Task: estimate the PET-OMATPES, in a cluster expansion on structures that the potential relaxed and DFT didn't result for Ir2MnGa (Fm-3m) (pair: Ga Mn).
Answer: disordering temperature T_dis (MLIP-CE) 1310 K, onset temperature of the fully disordered phase (ML-potential cluster expansion) 1370 K, cluster-expansion antisite content at 1000 K based on a machine-learning force field 4.0 % and energy of ordering from the cluster expansion of a machine-learned force field 41 meV atom⁻¹

Q: What does PET-MAD, in a cluster expansion on structures that the potential relaxed and DFT didn't give for LaSnBi (Cmcm) (pair: Bi Sn)?
A: The disordering temperature T_dis (MLIP-CE) is 280 K, the onset temperature of the fully disordered phase (ML-potential cluster expansion) is 3470 K, the cluster-expansion antisite content at 1000 K based on a machine-learning force field is 35.5 % and the energy of ordering from the cluster expansion of a machine-learned force field is 14 meV atom⁻¹.